Compound, System, Functional, Remark, Result
Mo(CH3C(CH2)(CH3)N)((CH3)3CN)* → Mo((CH3)3CN)* + CH3C(CH2)(CH3)N* on the Mo(111) surface, -, harmonic transition-state theory on rev-vdW-DF2, this method missed its lab check on barriers, "log₁₀ of the forward rate constant k_f (s⁻¹) at 200 °C 0.4; log₁₀ of the forward rate constant k_f (s⁻¹) at 300 °C 2.6; log₁₀ of the forward rate constant k_f (s⁻¹) at 400 °C 4.2; log10 of the reverse rate coefficient in s⁻¹ per surface site at 300 °C, for unit coverages of the reacting species 7.4"
reaction Rh(hfac)* + O* → Rh(CF3C(O)CC(CF3)O)* + OH* on Rh(211), hfac: hexafluoroacetylacetonate, harmonic transition-state theory on rev-vdW-DF2, this method missed its lab check on barriers, "common logarithm of the rate constant of the forward reaction in s⁻¹ per site, at 200 °C and unit coverages -6.5; common logarithm of the rate constant of the forward reaction in s⁻¹ per site, at 300 °C and unit coverages -3.1; common logarithm of the rate constant of the forward reaction in s⁻¹ per site, at 400 °C and unit coverages -0.6; log10 of the reverse rate coefficient in s⁻¹ per surface site at 300 °C, for unit coverages of the reacting species -4.5"